Calculated properties

Al_4 on β-Si3N4(10-10) (4.5 NH2 nm⁻² and 4.5 NH nm⁻²) (lowest-energy structure found, unreacted with the surface) was studied in rev-vdW-DF2 (remark: the same calculation in r2SCAN+rVV10 missed its lab check; may include a change of the surface itself; an atom lies within the surface), where its detachment energy of one atom to an isolated adatom equals 1.59 eV.
Within PBEsol, Mo_5/m-WO3(001) (clean surface) (lowest-energy structure found, unreacted with the surface) (remark: the same calculation in r2SCAN+rVV10 missed its lab check; an atom lies within the surface; may include a change of the surface itself; includes the cost of raising sunken adatoms to the surface; rests on an intact structure that is metastable against reacting with the surface) is found to have a detachment energy of one atom to an isolated adatom of -0.77 eV.